Computed values

Calculations on NiHf31O64 (space group Cmm2) with r²SCAN yield a density of 10.31 g/cm³, an energy above competing phases of 63 meV/atom and a cohesive energy of 7.65 eV/atom.
Calculations on NiGa2Se4 (space group P-3m1) with r²SCAN+rVV10 yield a barrier to sliding of 1.40 meV/Å².
Calculations on Ir5Si4 (space group P-1) with r²SCAN yield a density of 13.54 g/cm³, a cohesive energy of 6.59 eV/atom and a states at Fermi level of 0.289 per eV per atom.
Calculations on AgGaTe2 (silver gallium ditelluride) (space group P-4m2) with r²SCAN+rVV10 yield a net magnetic moment of 0.00 μB per atom.
Calculations on Ag2ZnSiSe4 (space group I222) with HSE yield a calculated least direct gap of 1.60 eV.
With r²SCAN+rVV10, we obtain for LiZn2AlS4 (space group Pc) a shear modulus of 29 GPa and a Young's modulus of 76 GPa.
Calculations on Cs2Y6Ge5Se7 (space group P1) with r²SCAN yield a net magnetic moment of 0.00 μB per atom.
Calculations on a (110) slab of TiRu3 (space group Pm-3m) with r²SCAN yield a surface energy of 2.48 J/m².